DFT results

an isolated pair of neutral K and Hg atoms, lowest electronic state found, spin-unrestricted / scalar-relativistic r2SCAN / net number of unpaired spins (0.3 Å apart) 1 / net number of unpaired spins (0.35 Å apart) 1 / net number of unpaired spins (0.4 Å apart) 1 / net number of unpaired spins (0.45 Å apart) 1 / net number of unpaired spins (0.5 Å apart) 3 / net number of unpaired spins (0.6 Å apart) 3
amorphous Ta2O5 bearing 4.7 OH groups per square nanometer, N atom (in C6H18N3Ti; bonded to 2 C and Ti; accepting an H bond from O; one of 3 alike) of the adsorbed product of the step O-H* + Ti(NMe2)4 → O-Ti(NMe2)3* + HNMe2, 0.79 nm⁻² coverage / r2SCAN ΔSCF on r2SCAN+rVV10 geometries (remark: not checked against measurements; one small patch, and a learned potential made the glass; the surface is metastable, as it has a lower form; the product may have lower forms) / core-level N 1s binding-energy shift (relative to N bonded to 2 C and Ti in gaseous Ti(NMe2)4) -0.53 eV / initial-state part of the N 1s shift (relative to N bonded to 2 C and Ti in gaseous Ti(NMe2)4) 0.53 eV / final-state (screening) part of the N 1s shift (relative to N bonded to 2 C and Ti in gaseous Ti(NMe2)4) -1.06 eV
gaseous Pt(CO), name: carbonylplatinum / ωB97M-V//ωB97X-D3(BJ) (remark: not checked against measurements; unsure, as CCSD(T) disagrees) / vertical ionization energy 9.01 eV
In2O3 (amorphous), O atom (neighbours In at 2.15 Å (which has 5 O), In at 2.16 Å (6 O), In at 2.31 Å (6 O), In at 2.37 Å (5 O); 2.53 Å from the defect) at interstitial H (charge -1; as H on metal; nearest metals In at 1.9 Å, In at 2.0 Å, In at 2.9 Å, In at 3.0 Å and In at 3.2 Å) / HSE06 on r2SCAN geometries (remark: such values missed their lab check; a learned potential made the glass; usually not the lowest form at this charge) / quadrupole coupling C_Q of ¹⁷O 3.38 MHz / field-gradient asymmetry η 0.28
Cu monomer on Mo(110) with a quarter of the first-layer atoms replaced by Au / transition-state theory on RPBE with r2SCAN+rVV10's prefactor (remark: not checked against measurements; the added element's arrangement is assumed; the prefactor is assumed, and may be tenfold off) / rate per path of exchange with a surface atom (25 °C) 110000 s⁻¹ / rate per path of exchange with a surface atom (100 °C) 3.2e+06 s⁻¹ / rate per path of exchange with a surface atom (250 °C) 1.5e+08 s⁻¹ / rate per path of exchange with a surface atom (400 °C) 1.3e+09 s⁻¹
low-cristobalite SiO2 (101) facet terminated by single silanols at 4.9/nm², O atom (in Cl2HMoO2; bonded to H and Mo; donating an H bond to O) of the adsorbed product of the step O-MoOCl3* + H2O → O-MoOCl2(OH)* + HCl (earlier: MoOCl4 binds at O-H and loses Cl as HCl), 0.61 nm⁻² coverage / r2SCAN on r2SCAN+rVV10 geometries (remark: the product may have lower forms) / Bader charge of O (ground state) -1.07 e / Bader charge of O (with the core hole, counting its charge) -0.73 e / adsorbate's gain of Bader electrons with the core hole (which overstates the charge transfer) 0.22
gas-phase reaction AlMe3(CO) → AlMe3 + CO / a collision-limit estimate on PBE0-D3(BJ) (remark: not checked against measurements; at the collision or kT/h limit) / log10 of an upper bound on the high-pressure rate constant in s⁻¹ (200 °C) 13.0
amorphous indium gallium zinc oxide with an atomic ratio of In:Ga:Zn = 5:1:6, O atom (bonded to 1 In and 3 Zn at 1.97 to 2.13 Å), pristine structure from quench run 4 / r2SCAN with semicore states (remark: such values missed their lab check; a learned potential made the glass) / quadrupole coupling C_Q of ¹⁷O 3.01 MHz
bare Cu(111) surface, reaction C11H19O2* + H2 → Hthd + H* at a full inhibitor layer of 2,2,6,6-tetramethyl-3,5-heptanedione (enol) (bound by Hthd → C11H19O2* + ½ H2; 1.3 per nm²), cell footprint 1.48 nm², gas pressure set to 10 Pa / transition-state theory on r2SCAN+rVV10 (remark: this method missed its lab check on layers' densities and losses) / Arrhenius activation energy of the reaction from the adsorbed state (250 °C) 0.40 eV / log10 of the prefactor of the reaction from the adsorbed state in s⁻¹ (250 °C) 11.2 / log10 of the rate constant of the reaction from the adsorbed state in s⁻¹ (250 °C) 7.4 / log10 of the reverse rate constant in s⁻¹ (250 °C) 4.1 / Arrhenius activation energy of desorption of the gaseous product (250 °C) 1.03 eV / log10 of the prefactor of desorption of the gaseous product in s⁻¹ (250 °C) 17.1
Y-doped wurtzite AlN with Y on 8.33% of cation sites, (0001)-oriented film at +2% biaxial strain, single Al44Y4N48 special quasirandom structure / DFT (r2SCAN) (remark: not checked against measurements) / longitudinal sound speed along c at open circuit 9.79 km/s
gas-phase reaction Ti(OtBu)4 + HF → TiF(OtBu)3 + tBuOH / ωB97M-V//PBE0-D3(BJ) (remark: not checked against measurements; the reactants first form a complex; the barrier from the reactants' complex may be much higher) / activation enthalpy at 298 K (one step, from separated reactants) -24.7 kJ/mol / Gibbs energy of activation at 298 K and 1 bar (one step, from separated reactants) 24 kJ/mol / Gibbs energy of activation at 500 K and 1 bar (one step, from separated reactants) 58 kJ/mol / Gibbs energy of activation at 700 K and 1 bar (one step, from separated reactants) 91 kJ/mol
Nb (Im-3m, cubic), free-standing (110) nanofilm (thickness 2.35 nm), 10-atomic-layer-thick film / RPBE on rescaled r2SCAN geometries / density of states at the Fermi level 1.49 states/(eV atom)
H-passivated Si(110), reaction GeH3SiH3(g) + H* → SiH3* + GeH4(g) (exchange with a surface group; the molecule's Si atom gives one of its own H atoms to the leaving group, and takes the surface's) at a surface Si atom, computational cell spanning 1.25 nm^2 / transition-state theory on r2SCAN+rVV10 (remark: not checked against measurements) / log10 of the rate of crossing the barrier in s⁻¹ (from the gas at 1 Torr, per free site, 400 °C) -10.7 / log10 of the rate of crossing the barrier in s⁻¹ (from the gas at 1 Torr, per free site, 600 °C) -7.5 / log10 of the rate of crossing the barrier in s⁻¹ (from the gas at 1 Torr, per free site, 800 °C) -5.5 / log10 of the rate of crossing the barrier in s⁻¹ (from the gas at 1 Torr, per free site, 1000 °C) -4.1 / log10 of the rate constant of crossing the barrier in s⁻¹ (from the adsorbed state, 400 °C) -1.9
Ge(100)-(2×1) with one OH and one H per dimer, all OH on the same side of the dimer row, reaction O-H* + HfCl4 → O-HfCl3* + HCl (first ligand exchange), 1.28 nm² simulation cell / r2SCAN+rVV10 / H-Cl distance at the transition state (a bond that the reaction forms) 1.32 Å / Hf-O distance at the transition state (a bond that the reaction forms) 1.98 Å / O-H distance at the transition state (a bond that the reaction breaks) 1.78 Å / Hf-Cl distance at the transition state (a bond that the reaction breaks) 2.84 Å / lower bound on the transition state's imaginary frequency 124 cm-1
Si(001)–Al2O3 interface, Si atom (bonded to 1 H at 1.48 Å, 1 O at 1.66 Å and 2 Si at 2.33 Å; 0.7 Å into the Si from the interface) in a stack / hybrid DFT (HSE06) (remark: one small model of the interface) / intrinsic-atomic-orbital (IAO) charge of Si (ground state) 0.66 e
TiIrSi (Pnma, orthorhombic), crystal structure from r2SCAN, cell edges b, a, c in order of increasing length / DFT (PBEsol) / ballistic conductance per area (across the (001) plane) 0.462 ×10¹⁵ S/m² / ballistic conductance per area (across the (100) plane) 0.381 ×10¹⁵ S/m² / ballistic conductance per area (across the (010) plane) 0.440 ×10¹⁵ S/m² / ballistic conductance per area (across the (110) plane) 0.403 ×10¹⁵ S/m² / ballistic conductance per area (across the (101) plane) 0.439 ×10¹⁵ S/m² / ballistic conductance per area (across the (011) plane) 0.449 ×10¹⁵ S/m²
Pt (Fm-3m), free-standing 0.46 nm diameter [110] nanowire, 3 atoms per repeat / DFT (PBEsol) / share of the bulk's bonds lost in the ideal cut (bonds of up to 3.32 Å) 56 % / share of undercoordinated atoms in the ideal cut 100 %
HfO2, polar orthorhombic phase (Pca21), (101) film, biaxial in-plane strain of +2% / DFT (PBEsol) (remark: not checked against measurements) / mean static permittivity (at fixed strain) 24.7 / static permittivity normal to the film (at fixed strain) 21.6 / mean optical permittivity 5.13 / static permittivity along the long axis a (at fixed strain) 20.9 / static permittivity along b (at fixed strain) 28.6 / static permittivity along the polar axis c (at fixed strain) 24.5
the gas-phase dissociative ionization e⁻ + WF4Cl2 → WF3Cl2 + F⁺ + 2 e⁻ / B2GP-PLYP-D3(BJ)//ωB97X-D3(BJ) (remark: not checked against measurements) / thermochemical threshold energy at 0 K 21.79 eV
O vacancy with added F near the amorphous HfO2/amorphous In2O3 interface, 1.0 angstroms inside the HfO2 (amorphous) from interface 1 / DFT (r2SCAN) (remark: one site in one model; a lower structure may be missing; not checked against measurements) / binding energy (positive if bound) relative to a free F atom (Fermi level at the VBM of amorphous In2O3) 4.11 eV / binding energy (positive if bound) relative to a free F atom (Fermi level at mid-gap of amorphous In2O3) 4.67 eV / binding energy (positive if bound) relative to a free F atom (Fermi level at the CBM of amorphous In2O3) 5.24 eV
ordered In0.125Al0.875N (Cm, monoclinic), Mg atom occupying an In lattice site (Mg_In), alloy with an ordered atomic arrangement / DFT (r2SCAN) / Bader charge of the Mg atom (defect charge -1) 1.69 e
zinc-blende GaAs, Cd atom occupying a Ga lattice site (Cd_Ga), defect charge -1, concentration 1e20 cm⁻³, carrier-phonon scattering not included / HSE06 (partly with r2SCAN force constants) + T-matrix and Boltzmann transport (remark: the same calculation in r2SCAN missed its lab check on dopants that give free carriers; the defect's scattering is probably a little low) / lattice thermal conductivity at 300 K (free paths limited by boundaries to 20 nm) 5.89 W/(m K) / lattice thermal conductivity at 300 K (free paths limited by boundaries to 100 nm) 11.7 W/(m K) / lattice thermal conductivity at 300 K (free paths limited by boundaries to 1000 nm) 20.2 W/(m K)
IrF2(NH2)⁺ formation from gas-phase IrF3(NH2) (e⁻ + IrF3(NH2) → IrF2(NH2)⁺ + F + 2e⁻) / B2GP-PLYP-D3(BJ)//ωB97X-D3(BJ) (remark: not checked against measurements; spin-contaminated) / thermochemical threshold energy at 0 K 12.56 eV
surface reaction Al(CH3)3Br* + TiBr3* ⟶ Al(CH3)2Br* + Ti(CH3)Br3* on the Al-terminated Al3Ti(110) slab / harmonic transition-state theory on RPBE//rev-vdW-DF2 (remark: an adsorbate has partly split; close to its periodic image, so may depend on the cell's size; the saddle is only one stage's, and another may be higher; DFT didn't follow the whole path) / log10 of the backward rate constant in s⁻¹ (300 °C, per site at unit coverages) 7.6
a-InGaZnO4 (cooling rate 270 K/ps), Zn atom (bonded to 5 O; 3.73 Å from the defect) at an O vacancy (charge 0; the missing O was bonded to 1 In and 2 Ga; nearest metals Ga at 1.7 Å, In at 2.0 Å, Ga at 2.1 Å, Ga at 3.0 Å and Zn at 3.3 Å) / DFT (r2SCAN) (remark: such values missed their lab check; a learned potential made the glass) / quadrupole coupling C_Q of ⁶⁷Zn 26.3 MHz / field-gradient asymmetry η 0.71
diamond (C), substitutional Ti dopant (Ti_C), global-minimum configuration found for each charge state / hybrid DFT (HSE06) / transition level above valence band (+1/0) 0.04 eV / pressure coefficient of the transition level's height above the valence band (+1/0) 0 meV/GPa / pressure coefficient of the transition level's depth below the conduction band (+1/0) 6 meV/GPa
amorphous indium gallium zinc oxide with an atomic ratio of In:Ga:Zn = 2:1:1, O atom (bonded to 1 In, 1 Ga and 2 Zn; 3.34 Å from the defect) at interstitial H (charge +1; as a hydroxyl; nearest metals In at 2.6 Å, In at 2.8 Å, Ga at 2.8 Å, In at 2.9 Å and Ga at 3.1 Å) / LAK on r2SCAN geometries (remark: such values missed their lab check; a learned potential made the glass) / quadrupole coupling C_Q of ¹⁷O -1.63 MHz
gaseous TaH2F3, name: trifluorodihydridotantalum / binary-encounter-Bethe (BEB) theory on Hartree-Fock orbitals with an ωB97M-V threshold (remark: not checked against measurements; Hartree-Fock's electronic state may differ from DFT's) / total electron-impact ionization cross section at 200 eV 6.34 Å² / total electron-impact ionization cross section at 500 eV 4.13 Å² / total electron-impact ionization cross section at 1000 eV 2.62 Å²
polar o-ZrO2 co-doped on the cation sublattice with La (12.5%) and Ta (12.5%), zero stress, single Zr24La4Ta4O64 SQS, single domain, axis 1 ∥ long axis, axis 3 ∥ P (fluorite reference) / DFT-LDA (remark: not checked against measurements) / elastic constant C11 288 GPa / elastic constant C22 368 GPa / elastic constant C33 355 GPa / elastic constant C23 137 GPa / elastic constant C13 99 GPa / elastic constant C12 125 GPa
polar Pca2₁ phase of ZrO2 with 6.25 cat.% Ti, zero stress, one Zr30Ti2O64 SQS supercell, coherent switching, oxygen moving across the cation planes, Pbcm pathway / DFT-LDA (remark: not checked against measurements) / switching barrier 117.1 meV per formula unit / energy of the reversed state relative to the start, with the dopants left in place 0.1 meV per formula unit / spontaneous polarization (half the charge switched along c) 66.6 μC/cm²
Ti-doped (11-21)[1-100] symmetric tilt GB in hcp Ru, Γ = 1/0.84 atoms/nm² / DFT (PBEsol) (remark: the same calculation in r2SCAN missed its lab check) / segregation energy from a substitutional site in bulk Ru (negative if bound) (most stable site) -0.44 eV
the Sc vacancy on Sc-terminated CsCl-type ScAl(111), ideal cut, lowest-energy termination / RPBE (remark: not checked against measurements; uses lower magnetic states in which it wasn't relaxed; this ideal face wouldn't be stable in equilibrium) / effective formation energy (against the bulk, stoichiometric crystal at 300 °C) 0.32 eV